Computed values

A Si atom (bonded to 2 H and 2 Cl, and to O of the surface) of intact adsorbed SiH2Cl2 on amorphous Al2O3 surface with OH at an areal density of 7.2 nm⁻² (at a coverage of 0.90/nm²) was studied in r2SCAN ΔSCF on r2SCAN+rVV10 geometries (remark: not checked against measurements; one small patch, and a learned potential made the glass; the surface is metastable, as it has a lower form; a bond of the surface opens), where its Si 2p3/2 core-level shift (CLS) referenced to Si with 2 H and 2 Cl neighbors in the free SiH2Cl2 molecule equals -1.47 eV, its silicon 2p3/2 binding-energy shift due to initial-state effects, relative to Si bonded to 2 H and 2 Cl in an isolated SiH2Cl2 molecule equals -0.37 eV and its core-hole screening contribution to the Si 2p3/2 BE shift (referenced to Si with 2 H and 2 Cl bonded neighbors in SiH2Cl2 vapor) equals -1.10 eV.
Within PBEsol ΔSCF on r2SCAN+rVV10 geometries, a Si atom (in C2H6NSi; bonded to N, and to 3 Ru of the surface) of reacted SiH3(NMe2) (split into C2H7NSi (on Ru) and 2 × H (on Ru)) on Ru(0001), with a quarter layer of O in hcp hollows (2×2) (coverage 0.99 per nm²) (remark: not checked against measurements; other products may be lower) is found to have a core-level Si 2p3/2 binding-energy shift (relative to Si bonded to 3 H and N in gaseous SiH3(NMe2), after adding the adsorbate-free surface's work function) of -1.51 eV.
Within HSE06 ΔSCF on r2SCAN+rVV10 geometries, a Si atom (in C3H9Si; bonded to 3 C, and to N of the surface) of reacted SiMe3Cl (split into C3H9Si (on N) and Cl (on Hf)) on HfO2(001) (monoclinic, aminated, 3.8 bridging NH2 + 3.8 bridging OH per nm²) (at a coverage of 0.95/nm²) (remark: not checked against measurements; the surface is metastable, as it has a lower form; other products may be lower) is found to have a Si 2p3/2 core-level shift with respect to Si bound to 3 C and Cl in gaseous trimethylchlorosilane of -1.40 eV.
Within r2SCAN ΔSCF on r2SCAN+rVV10 geometries, a Si atom (in Cl2Si; bonded to 2 Cl, and to O and Si of the surface) of reacted SiCl2 (inserted into a surface Si-O bond) on amorphous SiO2 surface with OH at an areal density of 4.1 nm⁻² (at a coverage of 0.69/nm²) (remark: not checked against measurements; one small patch, and a learned potential made the glass; the surface is metastable, as it has a lower form; other products may be lower) is found to have a ΔE_B(Si 2p3/2) relative to Si bound to 2 Cl in SiCl2(g) of -0.77 eV, a Si 2p3/2 XPS shift due to initial-state effects, relative to Si with 2 bonded Cl neighbors in SiCl2 vapor of 0.62 eV and a final-state term of ΔBE(Si 2p3/2) vs. gas-phase SiCl2 (reference Si bonded to 2 Cl) of -1.39 eV.
A Si atom (in C2H7NSi; bonded to H and N, and to 2 N of the surface) of the adsorbed product of the step N-H* + N-SiH(NMe2)2* → (N)2SiH(NMe2)* + HNMe2 (earlier: SiH(NMe2)3 binds at N-H and loses NMe2 as HNMe2) on NH2/NH-terminated β-Si3N4(0001) with 6.0 NH2 nm⁻² and 6.0 NH nm⁻² (at a coverage of 0.67/nm²) was studied in HSE06 ΔSCF on r2SCAN+rVV10 geometries (remark: not checked against measurements; the product may have lower forms), where its core-level Si 2p3/2 binding-energy shift (relative to Si bonded to H and 3 N in gaseous SiH(NMe2)3) equals -1.34 eV.
Within PBEsol ΔSCF on r2SCAN+rVV10 geometries, a Si atom (in C3H9OSi; bonded to O and 3 C) of reacted SiMe3(OMe) (split into C3H9OSi (on Si) and CH3 (on Si)) on p(2×2) asymmetric-dimer reconstruction of clean Si(100) (at a coverage of 0.85/nm²) (remark: not checked against measurements; other products may be lower) is found to have a core-level Si 2p3/2 binding-energy shift (relative to Si bonded to O and 3 C in gaseous SiMe3(OMe)) of -0.45 eV.
A Si atom (in C3H9OSi; bonded to O and 3 C) of reacted SiMe3(OMe) (split into C3H9OSi (on Al and Ru) and CH3 (on Al and Ru)) on bare RuAl(110) surface (at a coverage of 1.00/nm²) was studied in PBEsol ΔSCF on r2SCAN+rVV10 geometries (remark: not checked against measurements; other products may be lower), where its core-level Si 2p3/2 binding-energy shift (relative to Si bonded to O and 3 C in gaseous SiMe3(OMe), after adding the adsorbate-free surface's work function) equals -0.54 eV.
A Si atom (bonded to 4 O, and to Co of the surface) of intact adsorbed Si(OEt)4 on clean Si-Co-Si trilayer-terminated CoSi2(111) (at a coverage of 0.91/nm²) was studied in PBEsol ΔSCF on r2SCAN+rVV10 geometries (remark: not checked against measurements), where its core-level Si 2p3/2 binding-energy shift (relative to Si bonded to 4 O in gaseous Si(OEt)4, after adding the adsorbate-free surface's work function) equals 0.06 eV.
A Si atom (bonded to 2 H, and to 3 Cu of the surface) of intact adsorbed Si3H8 on uncovered (111) face of copper (at a coverage of 1.14/nm²) was studied in PBEsol ΔSCF on r2SCAN+rVV10 geometries (remark: not checked against measurements; partly dissociated, with a bond stretched by over 18%), where its core-level Si 2p3/2 binding-energy shift (relative to Si bonded to 2 H and 2 Si in gaseous Si3H8, after adding the adsorbate-free surface's work function) equals -1.53 eV.
A Si atom (in SiH2; bonded to 2 H, and to 4 Mo of the surface) of the adsorbed product of the step SiH3* → SiH2* + H* (earlier: SiH4 dissociates at its bond to H) on uncovered (110) face of molybdenum (at a coverage of 0.89/nm²) was studied in r2SCAN ΔSCF on r2SCAN+rVV10 geometries (remark: not checked against measurements; the product may have lower forms), where its Si 2p3/2 BE shift from Si with 4 bonded H neighbors in SiH4 vapor (WF of the adsorbate-free surface added) equals -3.35 eV, its initial-state Si 2p3/2 binding energy shift (vs. Si bound to 4 H in gaseous SiH4, work function of the adsorbate-free surface added) equals 0.62 eV and its core-hole screening part of ΔE_B(Si 2p3/2) relative to Si coordinated by 4 H in SiH4(g), with the adsorbate-free work function Φ added equals -3.97 eV.
Within PBEsol ΔSCF on r2SCAN+rVV10 geometries, a Si atom (bonded to 3 H and N; one of 2 alike) of intact adsorbed trisilylamine on amorphous InGaZnO4 surface with OH at an areal density of 6.9 nm⁻² (at a coverage of 0.86/nm²) (remark: not checked against measurements; one small patch, and a learned potential made the glass; the surface is metastable, as it has a lower form; at best metastable, as a reacted form is lower) is found to have a Si 2p3/2 CLS (reference: Si bonded to 3 H and N in SiH3(NSi2H6) gas) of -1.38 eV.
Within RPBE ΔSCF on r2SCAN+rVV10 geometries, a Si atom (bonded to N of the surface) of reacted SiH4 (split into SiH2 (on N and Ta) and 2 × H (on Ta)) on adsorbate-free cubic-phase TaN(100) with structural distortion (at a coverage of 0.65/nm²) (remark: not checked against measurements; the thin slab distorts; the surface is metastable, as it has a lower form; the slab is probably too thin, so it may be 0.4 eV off; other products may be lower) is found to have a Si 2p3/2 BE shift from Si with 4 bonded H neighbors in SiH4 vapor (WF of the adsorbate-free surface added) of -3.12 eV.